DFT results

Formula  Symmetry  Case  Functional  Result
C2 Nb2 S1 Ta2 Te1  Pmm2  1 + 1 superlattice  PBE  density of states within about 0.4 eV of the Fermi level 0.427 states/eV per atom
Ag1 Li1 Ti2  P4mm  -  r²SCAN+D3(BJ)  energy of formation 0.00 eV/atom
ordered Cs$_{0.5}$Rb$_{0.5}$O  Pmmm  2 + 2 superlattice  HSE06@PBE  calculated band gap 3.48 eV
Ni1 Pd1  P-6m2  1 + 1 superlattice  PBE  volume 13.4 Å³/atom